DFT results

At the r²SCAN level, B substituting for C in MgLa2CoC (P4/mmm) (1 in 6) shows a substitution energy E_sub of 0.55 eV.

At the MACE-MPA-0 (machine-learned potential) level, Ge-site Co in Fe13Ge3 (Pm-3m, cubic) (1 out of 6) shows a substitution energy E_sub of 0.51 eV.

According to r2SCAN+D3(BJ), Bi substituting for Te in VPt2Se4Te2 (C2/m) (1 in 6) has a substitution energy E_sub of 0.31 eV.

At the PBEsol level, Mg-site Ba in MgSeO4 (Pnma, orthorhombic) (1 out of 8) (remark: doubtful: the cell isn't fully relaxed) shows a substitution energy E_sub of 0.09 eV.

At the HSE06 level, Te substituting for Se (3-fold site) in SrMo6Se8 (R-3) (1 in 16) shows a substitution energy E_sub of 1.03 eV.

According to PET-OMat-S (machine-learned potential), Au substituting for Pd (site 1 of 4) in Pd13Al9 (P-3m1) (1 in 26) has a substitution energy E_sub of 0.36 eV.

According to PBEsol, Ag substituting for Cu in Cu2InGaS4 (I-42m) (1 in 8) has a substitution energy E_sub of 0.50 eV.

According to r2SCAN+rVV10, O substituting for P in In3NP2 (I-4m2) (1 in 10) has a substitution energy E_sub of -1.78 eV.

According to r²SCAN, Al-site Sn (site 1 of 5) in Ga3Al5N7P (P3m1, trigonal) (1 out of 15) has a substitution energy E_sub of 5.14 eV.

At the r²SCAN level, C-site B (next to 4 Nb and 2 V) in Nb4VC5 (C2/m, monoclinic) (1 out of 15) shows a substitution energy E_sub of 0.13 eV.

At the vdW-DF-C09 level, Sc-site Ag in wolframite-type ScTaO4 (1 out of 4) (remark: doubtful: it includes the strain energy of another functional's geometry) shows a substitution energy E_sub of 10.81 eV.

At the PBEsol level, Sb-site Bi in CdSbP (C2, monoclinic) (1 out of 8) shows a substitution energy E_sub of 0.20 eV.